Computed values

- InAg$_{3}$ [Cmmm]: LAK (remark: doubtful: it includes the strain energy of another functional's geometry) energy difference ΔE with respect to the Cm phase 42.19 meV atom⁻¹
- SiGe [P6$_{3}$/mmc]: WC (remark: doubtful: it includes the strain energy of another functional's geometry) energy difference ΔE with respect to the Cm phase 264.3 meV atom⁻¹
- LN-type SnZnO$_{3}$: DFT-PBEsol (remark: doubtful) energy difference ΔE with respect to the Cm phase -155.5 meV atom⁻¹
- SiSn [Fm$\bar{3}$m]: PET-MAD-S 1.6 (machine-learned potential) energy difference ΔE with respect to the Cm phase 323.6 meV atom⁻¹
- AlGaAs$_{2}$ [P3m1]: DFT-r2SCAN (remark: doubtful: it includes the strain energy of another functional's geometry) energy difference ΔE with respect to the Cm phase 0.13 meV atom⁻¹
- HfZrPb$_{2}$O$_{6}$ [P4mm]: revPBE (remark: doubtful: it includes the strain energy of another functional's geometry) energy difference ΔE with respect to the Cm phase 13.07 meV atom⁻¹
- ilmenite SnCdO$_{3}$ [R$\bar{3}$]: SCAN (remark: doubtful: it includes the strain energy of another functional's geometry) energy difference ΔE with respect to the Cm phase -130.2 meV atom⁻¹
- AlInSb$_{2}$ [P$\bar{4}$m2]: WC energy difference ΔE with respect to the Cm phase -99.11 meV atom⁻¹